When S substituting for O (site 2 of 6) in Ca4LaB3O10 (space group Cm) (10% S) is calculated with PBE0+SOC, the calculated widest gap near the Fermi level is 5.511 eV and the calculated gap between filled and empty levels is 5.511 eV.

When a neutral O vacancy (site 1 of 5) in Ca2CrPO7 (space group Cm) (33-atom cell) is calculated with HSE (remark: doubtful), the calculated widest gap near the Fermi level is 1.007 eV.

We ran HSE on Ba_Cs in Cs₂AgCuBr₆ (space group I4/mmm) (25% Ba) and found that its calculated gap between filled and empty levels is 0.000 eV.

We ran LDA on the (100) surface of U2Pt2In (space group P4/mbm) (11.5 Å film) (remark: not the ground state; doubtful: it includes the strain energy of another functional's geometry) and found that its surface energy is 2.0 J/m2.

When Al_Ni in wolframite nickel tungstate (1 in 4) is calculated with r²SCAN (remark: not the ground state), the net spin moment of the cell is 5 μB and the largest spin moment on one atom is 1.565 μB.

We ran GGA-PBEsol on a neutral Pt vacancy in YPtPdIn (space group P63mc) (32-atom cell, from the pure elements) and found that its defect formation energy is 2.0 eV.

We ran r²SCAN+rVV10 on neutral Oᵢ in CrN₂ (chromium dinitride) (space group P6₃/mmc) (54-atom cell, N-rich) (remark: doubtful: it includes the strain energy of another functional's geometry) and found that its defect formation energy is 5.4 eV.

We ran PET-OMAD-S (machine-learned potential) on Y₆AsSe₅ (space group C2/m) and found that its bulk modulus is 84 GPa.

We ran GGA-PBEsol on Fe₂Co₂Ni (space group I4mm) and found that its volume is 11 Å³/atom.

When the (112̄0) surface of BaReF₆ (space group R3̄m) (11.2 Å film) is calculated with HISS, the largest spin moment on one atom is 1.834 μB.

When the (11-20) surface of LiMnIrO6 (space group P312) (5.0 Å film) is calculated with GGA-PBEsol, the net moment is 0.1 μB/atom.

When Ti3AlC (space group Pm-3m) is calculated with N12, the density of states within about 0.4 eV of the Fermi level is 0.678 states/eV per atom.